compound & space group & case & functional & remark & result \\
\hline
AlCr$_4$ & - & thin film exposing the (110) face, about 9 Å thick ({310} on the underlying cubic axes) & HISS & - & calculated energy gap 0.00 eV \\
BaPtAl2 & R3m & (11-20) surface, 6.5 Å film & optB88-vdW & doubtful: it includes the strain energy of another functional's geometry & surface formation energy 0.89 J/m2 \\